Calculated properties

r2SCAN+rVV10 run on SiH4 adsorbed on fluorinated anatase TiO2(001), with 4.7 terminal F per nm², molecular adsorption, coverage 0.78 nm⁻² (remark: not checked against measurements; the real surface's reconstruction is left out) finished: adsorption energy E_ads (negative = exothermic) = -0.24 eV
ωB97M-V//r2SCAN+rVV10 run on atomic Cl adsorbed on Si(100)-(2×1), with one F on each dimer atom, coverage 0.85 per nm² (remark: not checked against measurements; a bond of the surface opens) finished: adsorption energy E_ads (negative = exothermic) = -2.37 eV, ΔE_ads relative to ½ Cl2(g) = -1.12 eV
rev-vdW-DF2//r2SCAN+rVV10 run on BH3 on an a-HfO2 surface with an OH density of 6.7 nm⁻², molecular adsorption, coverage 0.84 nm⁻² (remark: not checked against measurements; one small patch, and a learned potential made the glass; counts from the monomer, though the vapour can be largely dimers) finished: adsorption energy E_ads (negative = exothermic) = -1.76 eV
optB88-vdW//rev-vdW-DF2 run on cyclo[CH(CH3)CH2CH2CH2CH2CH2] adsorbed on Mo(110) (remark: the same calculation in rev-vdW-DF2 missed its lab check) finished: E_ads (negative if bound) = -0.85 eV, formation energy ΔEf with respect to gaseous CH4 and H2 = 3.51 eV
r2SCAN+rVV10 run on hexafluoroacetylacetone (enol) adsorbed on bare Rh(111), molecular adsorption, coverage 1.01 nm⁻² (remark: this method missed its lab check) finished: adsorption energy E_ads (negative = exothermic) = -2.51 eV
HSE06-D3//r2SCAN+rVV10 run on adsorbed SiH3(NiPr2) on alpha-cristobalite SiO2(101), 4.9 single SiOH/nm², molecular adsorption, coverage 0.61 nm⁻² (remark: the same calculation in r2SCAN+rVV10 missed its lab check) finished: adsorption energy E_ads (negative = exothermic) = -0.82 eV
r2SCAN+rVV10 run on NH2 on 4H-polytype SiC(0001) whose top Si atoms each carry one H, molecular adsorption, coverage 1.02 nm⁻² (remark: not checked against measurements; at best metastable, as a reacted form is lower in r2SCAN+rVV10) finished: adsorption energy E_ads (negative = exothermic) = -0.12 eV
optB88-vdW//rev-vdW-DF2 run on CH3OH on the Al/Co-terminated (110) surface of CoAl (remark: the same calculation in rev-vdW-DF2 missed its lab check) finished: E_ads (negative if bound) = -0.66 eV, ΔEf (vs. CH4(g), H2O(g), H2(g)) = 0.49 eV
RPBE//rev-vdW-DF2 run on SiBrCl3(ads) on Mo3Si(110) with Si termination (remark: the same calculation in rev-vdW-DF2 missed its lab check; an adsorbed state has a lower form, perhaps behind a barrier) finished: E_ads (negative if bound) = 0.34 eV, E_f (vs. HCl(g), SiH4(g), HBr(g), H2(g)) = -2.37 eV
RPBE-D3//r2SCAN+rVV10 run on TiCl4 adsorbed on fluorinated rutile SnO2(110) with 4.7 terminal and 4.7 bridging F per nm², molecular adsorption, coverage 0.78 nm⁻² (remark: not checked against measurements; the gap nearly closes, so it's sensitive to the cell and method; depends on the slab's thickness) finished: adsorption energy E_ads (negative = exothermic) = -0.14 eV
CCSD(T)-corrected RPA+rSE//r2SCAN+rVV10 run on Mo(CO)6 adsorbed on amorphous Si3N4 with 4.3 NH2 and 4.3 NH per nm², molecular adsorption, coverage 0.86 nm⁻² (remark: not checked against measurements; the cluster correction is less sure than usual; one small patch, and a learned potential made the glass; the surface is metastable, as it has a lower form; at best metastable, as a reacted form is lower in r2SCAN+rVV10) finished: adsorption energy E_ads (negative = exothermic) = -0.48 eV
RPBE run on O atom adsorbed on the clean Ir(111) surface, 0.98/nm² coverage (remark: the same calculation in r2SCAN+rVV10 missed its lab check) finished: adsorption energy E_ads (negative = exothermic) = -4.37 eV, ΔE_ads relative to ½ O2(g) = -1.47 eV
HSE06-D3//r2SCAN+rVV10 run on SiF4 adsorbed on bare monoclinic ZrO2(-111), coverage 0.75 per nm², intact (remark: not checked against measurements; at best metastable, as a reacted form is lower in r2SCAN+rVV10) finished: adsorption energy E_ads (negative = exothermic) = -1.97 eV
r2SCAN+rVV10 run on TiCl4 on the AlN(0001) surface with 3/4 ML OH and 1/4 ML H2O on the top Al atoms, molecular adsorption, coverage 1.00 nm⁻² (remark: not checked against measurements; the slab has an unscreened polarization field; the surface is metastable, as it has a lower form; a bond of the surface opens) finished: adsorption energy E_ads (negative = exothermic) = -0.50 eV
vdW-DF2 run on SiCl4 adsorbed on Co(0001), with a full layer of H in fcc hollows, coverage 1.19 per nm², intact (remark: not checked against measurements) finished: adsorption energy E_ads (negative = exothermic) = -0.38 eV
rev-vdW-DF2 run on cyclo[C(CH3)(SiH3)CHCHCHCH] adsorbed on Sc/Si-terminated ScSi(010) (axes c < a < b) (remark: this method missed its lab check; the program warned about an electronic state) finished: E_ads (negative if bound) = -2.10 eV, ΔEf (vs. CH4(g), SiH4(g), H2(g)) = 4.50 eV
RPA@PBEsol//r2SCAN+rVV10 run on HF on the bare copper (100) surface, molecular adsorption, coverage 0.99 nm⁻² (remark: not checked against measurements) finished: adsorption energy E_ads (negative = exothermic) = -0.02 eV
RPBE-D3//r2SCAN+rVV10 run on AlMe2Cl on the clean, unpassivated InP(110) surface, molecular adsorption, coverage 0.68 nm⁻² (remark: the same calculation in r2SCAN+rVV10 missed its lab check; counts from the monomer, though the vapour can be largely dimers) finished: adsorption energy E_ads (negative = exothermic) = -1.52 eV
rev-vdW-DF2 run on SiMe2(NMe2)2 adsorbed on bare W(110), coverage 0.88 per nm², intact (remark: the same calculation in r2SCAN+rVV10 missed its lab check; at best metastable, as a reacted form is lower in r2SCAN+rVV10) finished: adsorption energy E_ads (negative = exothermic) = -1.63 eV
r2SCAN+rVV10 run on HF on (1×1)-H/Ru(0001), H at fcc sites, molecular adsorption, coverage 0.99 nm⁻² (remark: not checked against measurements) finished: adsorption energy E_ads (negative = exothermic) = -0.17 eV
ωB97M-V//r2SCAN+rVV10 run on H2O on bare h-La2O3(0001), molecular adsorption, coverage 0.83 nm⁻² finished: adsorption energy E_ads (negative = exothermic) = -0.66 eV
r2SCAN+rVV10//rev-vdW-DF2 run on CH3CHCHC(CH3)O on the Co/Si-terminated (110) surface of CoSi2 (remark: the same calculation in rev-vdW-DF2 missed its lab check) finished: E_ads (negative if bound) = -2.42 eV, ΔEf (vs. CH4(g), H2O(g), H2(g)) = 3.66 eV
optB88-vdW//rev-vdW-DF2 run on SiCl2 adsorbed at the (011) face of PtSi with Si termination (axis convention b < a < c) (remark: the same calculation in rev-vdW-DF2 missed its lab check) finished: E_ads (negative if bound) = -2.11 eV, ΔEf (vs. HCl(g), SiH4(g), H2(g)) = -2.36 eV
HSE06-D3//r2SCAN+rVV10 run on Ta(NMe2)5 adsorbed on amorphous Al2O3 with 7.2 OH per nm², molecular adsorption, coverage 0.45 nm⁻² (remark: not checked against measurements; partly dissociated, with a bond stretched by over 18%; one small patch, and a learned potential made the glass; the surface is metastable, as it has a lower form; at best metastable, as a reacted form is lower in r2SCAN+rVV10; a bond of the surface opens) finished: adsorption energy E_ads (negative = exothermic) = -1.63 eV